compound	space group	case	functional	remark	result
LiMn2Te3	R3m	-	r²SCAN	the magnetic order is undecided	highest magnetic moment on any atom 4.29 μ_B; μ_0M 0.29 T; magnitude of the spin polarisation of the Fermi-level density of states 100 %
GeSeS	No. 14	carriers: holes	HSE06 with spin-orbit coupling where it matters, averaged at 300 K, over all directions	-	avg. m_h* at the HSE06 level 1.25 m0
BaMgHgSb₂	No. 62	temperature: 600, bands: hse06, carriers: holes, doping: 19	strained cells' levels (r2SCAN, without spin-orbit coupling)	-	valence-band deformation potential 2.5 eV
RbBaP	No. 113	-	r2SCAN+rVV10	-	density 3.43 g cm⁻³; energy relative to competing phases 72 meV atom⁻¹; E_coh 3.03 eV per atom
pyrochlore Bi₂Rh₂O₇	-	-	SCAN	the magnetic order is undecided	highest magnetic moment on any atom 0.08 μ_B; μ_0M 0.04 T; magnitude of the spin polarisation of the Fermi-level density of states 12 %; energetic preference for ferromagnetism over the lowest-lying alternative ordering 2 meV per magnetic atom
Li₂MgTa₂Nb₂O₈	No. 10	-	r²SCAN	-	electronic part of the relative permittivity at the r²SCAN level 7.80
K₄Dy₃BiSe₈	No. 166	(112̄0) slab	r²SCAN	-	γ_surf 0.50 J/m2
Ge3SiO8	Cmmm	temperature: 300	HSE06	-	lattice contribution to the thermal conductivity at 300 K, maximum over all directions (Boltzmann transport, HSE06) 48.10 W/m-K; average isotopically pure lattice thermal conductivity at 300 K (BTE, HSE06) 41.56 W/m-K; four-phonon scattering rate normalized to the total rate for heat-carrying phonons at 300 K (BTE at the HSE06 level) 2.3 %; phonon MFP at 50% of cumulative κ_L at 300 K from the HSE06 Boltzmann transport equation 71.0 nm; phonon thermal conductivity along a at 300 K from the BTE with HSE06 force constants 37.23 W/m-K; lattice thermal conductivity κ_b at 300 K from HSE06 BTE calculations 33.89 W/m-K
HgCd2Te3	Cmc21	-	r2SCAN+rVV10	-	K_0 43 GPa
Ta₅Nb₄Ni₂₈	No. 12	(201̄) slab, no spin	r²SCAN	-	γ_surf 2.90 J/m2
Sc₂ZrN₃	No. 71	-	GGA-PBEsol	-	room-temperature resistivity 10.4 micro-ohm cm
CoNi₂Si₆	No. 71	-	r²SCAN	-	modulus of rigidity 90 GPa; E-modulus 231 GPa